| crystal | symmetry | method | result |
|---|---|---|---|
| Nb5P4 | I4/m | r2SCAN | unscreened Drude plasma energy 2.42 eV; minimum unscreened plasma energy over polarizations 2.07 eV; lowest plasmon excitation energy 20.49 eV; solar absorptivity of the opaque material 47 %; VLT (10 nm film) 28 %; hyperbolic window width 0.00 eV |
| SrCuSi | P-6m2 | r2SCAN | unscreened Drude plasma energy 4.91 eV; minimum unscreened plasma energy over polarizations 1.68 eV; lowest plasmon excitation energy 3.09 eV; interband threshold energy Eib 0.43 eV; extent of the optically clear region above the plasmon energy 0.00 eV; Q_LSP (−ε′/ε″) at 633 nm 0.77 |
| AlInBa2 | Imm2 | r2SCAN | unscreened Drude plasma energy 3.18 eV; minimum unscreened plasma energy over polarizations 2.25 eV; lowest plasmon excitation energy 9.45 eV; solar absorptivity of the opaque material 52 %; VLT (10 nm film) 31 %; hyperbolic window width 0.00 eV |
| IrLaGeO | P4/nmm | r2SCAN | unscreened Drude plasma energy 2.59 eV; minimum unscreened plasma energy over polarizations 0.72 eV; lowest plasmon excitation energy 0.73 eV; extent of the optically clear region above the plasmon energy 0.08 eV; solar absorptivity of the opaque material 60 %; VLT (10 nm film) 27 % |
| ScPdAuAl | F-43m | r2SCAN | unscreened Drude plasma energy 5.77 eV; lowest plasmon excitation energy 12.82 eV; Q_LSP (−ε′/ε″) at 633 nm 1.3; solar absorptivity of the opaque material 35 %; VLT (10 nm film) 53 %; avg. Im ε_inter for λ from 800 to 2500 nm 35 |
| In12Pd6Ba | R-3m | r2SCAN | unscreened Drude plasma energy 3.58 eV; minimum unscreened plasma energy over polarizations 3.37 eV; lowest plasmon excitation energy 10.91 eV; Q_LSP (−ε′/ε″) at 633 nm 0.62; solar absorptivity of the opaque material 29 %; VLT (10 nm film) 22 % |
| Tb2RhSi3 | P63/mmc | r2SCAN | unscreened Drude plasma energy 2.87 eV; lowest plasmon excitation energy 16.19 eV; solar absorptivity of the opaque material 48 %; VLT (10 nm film) 26 %; hyperbolic window width 0.00 eV; avg. Im ε_inter for λ from 800 to 2500 nm 25 |
| Ir3Rh | Pm-3m | r2SCAN | unscreened Drude plasma energy 10.01 eV; Q_LSP (−ε′/ε″) at 633 nm 0.67; solar absorptivity of the opaque material 19 %; VLT (10 nm film) 9 %; avg. Im ε_inter for λ from 800 to 2500 nm 53 |